First-principles data

* gas-phase insertion reaction of SiHCl with TaI5 giving Ta(SiHClI)I4: r²SCAN-D4//ωB97X-D3(BJ) (remark: the same calculation in ωB97M-V missed its lab check on transition metals' reaction enthalpies; the bond is only partly broken in the product) reaction enthalpy at 298 K -193.3 kJ/mol
* gas-phase formation of RhH3F3 and SiH3F from RhH2F4 and SiH4 via ligand exchange: PBE0-D3(BJ)//ωB97X-D3(BJ) (remark: not checked against measurements; a species has a lower, rearranged form; a species is a high-lying quartet, not what would really form) reaction enthalpy at 298 K -248.4 kJ/mol
* reaction of AlH(CH3)(OH) with H2O to form AlH(OH)2 and CH4 in the gas phase: PBE0-D3(BJ)//ωB97X-D3(BJ) reaction enthalpy at 298 K -133.1 kJ/mol
* silyl-transfer reaction RuCl4 + Si2Cl6 → Ru(SiCl3)Cl3 + SiCl4 in the gas phase: PBE0-D3(BJ)//ωB97X-D3(BJ) (remark: not checked against measurements; a ground state's spin is unsure) reaction enthalpy at 298 K -131.5 kJ/mol